Computed values

| Formula | System | Theory | Remark | Result |
|---|---|---|---|---|
| CH3N(C)CH2CH2N(CH2)CH3 adsorbed on Al/Ni-terminated NiAl(110) | - | rev-vdW-DF2 | - | net atoms-in-molecules (AIM) charge of the adsorbate -1.33 e; ΔΦ upon adsorption (1 adsorbate per 0.94 nm²) -1.68 eV; highest harmonic wavenumber of the adsorbate 3016 1/cm |
| (1,3-cyclohexadiene)(methylcyclopentadienyl)iridium adsorbed on bare Ir(111) | coverage 0.98 per nm², intact | r2SCAN+rVV10 | partly dissociated, with a bond stretched by over 18% | net QTAIM charge of the adsorbate 0.14 e; change in work function on adsorption (ΔΦ) -2.17 eV |
| CH<sub>3</sub>CH<sub>2</sub>C adsorbed on the Pt(111) surface | - | rev-vdW-DF2 | - | net atoms-in-molecules (AIM) charge of the adsorbate -0.02 e; ΔΦ upon adsorption (1 adsorbate per 1.29 nm²) -0.52 eV; highest harmonic wavenumber of the adsorbate 3025 1/cm |
| atomic H adsorbed on bare α-quartz SiO2(0001), closed by siloxane bridges | coverage 0.70 per nm² | r2SCAN+rVV10 | - | net QTAIM charge of the adsorbate 0.01 e; ΔE<sub>vac</sub> on adsorption 0.03 eV; modulus of the adsorbate's Hirshfeld-projected spin magnetic moment 0.93 μ_B |
| adsorbed NH<sub>2</sub> on a hydroxylated wurtzite ZnO(10-10) slab with 3.0 terminal OH, 3.0 bridging OH and 3.0 H<sub>2</sub>O per square nanometre | coverage 0.75 per nm², intact | r2SCAN+rVV10 | - | net QTAIM charge of the adsorbate -0.11 e; ΔE<sub>vac</sub> on adsorption -0.29 eV; modulus of the adsorbate's Hirshfeld-projected spin magnetic moment 0.69 μ_B |
| iPrOH adsorbed on bare rutile SnO2(110) | coverage 0.78 per nm², intact | r2SCAN+rVV10 | - | net QTAIM charge of the adsorbate 0.07 e; ΔE<sub>vac</sub> on adsorption -0.78 eV |
| AlMe2Cl adsorbed on bare β-Mo2N(001) | coverage 0.69 per nm², intact | r2SCAN+rVV10 | the surface is metastable, as it has a lower form | net QTAIM charge of the adsorbate -0.21 e; change in work function on adsorption (ΔΦ) -0.07 eV |
| Ru(cyclo[CH2CHCHCHCHCH]) adsorbed on Al-terminated RuAl(100) | - | rev-vdW-DF2 | - | net atoms-in-molecules (AIM) charge of the adsorbate -1.81 e; ΔΦ upon adsorption (1 adsorbate per 1.07 nm²) 0.14 eV; highest harmonic wavenumber of the adsorbate 3111 1/cm |